First-principles data

Task: estimate the PBE0-D3(BJ)//ωB97X-D3(BJ) result for the reactant complex of the gas-phase ligand exchange WOCl4 + SiH(CH3)3 → WH(O)Cl3 + SiCl(CH3)3 (singlet) (remark: not checked against measurements).
Answer: H(298 K) − ΣH(free reactants, 298 K) -40.3 kJ/mol

Task: estimate the PBE0-D3(BJ)//ωB97X-D3(BJ) result for the reactant complex of the gas-phase reaction Ru(acac)2(CO) + SiH3OH → RuH(OSiH3)(acac)2(CO) (singlet; second reactant: a molecular model of a lone silanol, in its smallest model; surface modeled: silica; acac: acetylacetonate) (remark: not checked against measurements).
Answer: H(298 K) − ΣH(free reactants, 298 K) -94.9 kJ/mol

Q: What does ωB97M-V//ωB97X-D3(BJ) give for the product complex of the gas-phase reaction Hf(N(CH3)2)3Cp + Si(OH)(NH2)3 → Hf(OSi(NH2)3)(N(CH3)2)3 + CpH (singlet; second reactant: a molecular model of a silanol on nitride; surface modeled: silicon nitride) (remark: not checked against measurements)?
A: The H(298 K) − ΣH(free reactants, 298 K) is -45.9 kJ/mol.

Task: estimate the PBE0-D3(BJ)//ωB97X-D3(BJ) result for the product complex of the gas-phase ligand exchange Cu(Me-amd) + Si2H6 → CuH + CH3NC(CH3)N(CH3)SiH2SiH3 (singlet; Me-amd: N,N'-dimethylacetamidinate) (remark: not checked against measurements).
Answer: H(298 K) − ΣH(free reactants, 298 K) -151.9 kJ/mol

Task: estimate the PW6B95-D3(BJ)//ωB97X-D3(BJ) result for the gas-phase adduct of CoCl2 with N2H4 preceding protonolysis to Co(NH2NH)Cl and HCl (2S + 1 = 4) (remark: not checked against measurements).
Answer: H(298 K) − ΣH(free reactants, 298 K) -118.3 kJ/mol

Task: estimate the PW6B95-D3(BJ)//ωB97X-D3(BJ) result for the reactant complex of the gas-phase abstraction Rh(cod)Cp + CH3 → Rh(cyclo[CH2CH2CHCHCH2CHCHCH])Cp + CH4 (doublet; cod: 1,5-cyclooctadiene) (remark: not checked against measurements).
Answer: H(298 K) − ΣH(free reactants, 298 K) -6.9 kJ/mol

Q: What does PW6B95-D3(BJ)//ωB97X-D3(BJ) give for the reactant complex of the gas-phase abstraction Rh(EtCp)(chd) + H → Rh(cyclo[C(CHCH3)CHCHCHCH])(chd) + H2 (doublet; chd: 1,3-cyclohexadiene) (remark: not checked against measurements)?
A: The H(298 K) − ΣH(free reactants, 298 K) is -107.6 kJ/mol.

Q: What does ωB97M-V//ωB97X-D3(BJ) give for the product complex of the gas-phase ligand exchange Ru(acac)2(CO)2 + SiH2Cl2 → Ru(acac)Cl(CO)2 + SiH2ClOC(CH3)(CHC(CH3)(O)) (singlet; acac: acetylacetonate) (remark: not checked against measurements)?
A: The H(298 K) − ΣH(free reactants, 298 K) is -41.8 kJ/mol.

Q: What does r2SCAN-D4//ωB97X-D3(BJ) give for the pre-reaction complex of the gas-phase insertion MoOCl4 + SiH2 → MoO(SiH2Cl)Cl3 (singlet state) (remark: not checked against measurements)?
A: The H(298 K) − ΣH(free reactants, 298 K) is -113.8 kJ/mol.

Q: What does ωB97M-V//ωB97X-D3(BJ) give for the gas-phase Al(CH3)2Cl···AlH3 adduct formed prior to ligand exchange to AlH(CH3)2 and AlH2Cl (singlet state) (remark: not checked against measurements)?
A: The H(298 K) − ΣH(free reactants, 298 K) is -102.7 kJ/mol.

Q: What does PBE0-D3(BJ)//ωB97X-D3(BJ) give for the product complex of the gas-phase protolysis Al(CH3CH(CH3)O)(CH3)2 + HCl → Al(CH3)2Cl + CH3CH(CH3)OH (singlet) (remark: not checked against measurements)?
A: The H(298 K) − ΣH(free reactants, 298 K) is -133.7 kJ/mol.

Q: What does ωB97M-V//ωB97X-D3(BJ) give for the reactant complex of the gas-phase abstraction Ir(EtCp)(chd) + OH → Ir(cyclo[CH2CHCHCHCHCH])(EtCp) + H2O (doublet; chd: 1,3-cyclohexadiene) (remark: not checked against measurements)?
A: The H(298 K) − ΣH(free reactants, 298 K) is -117.8 kJ/mol.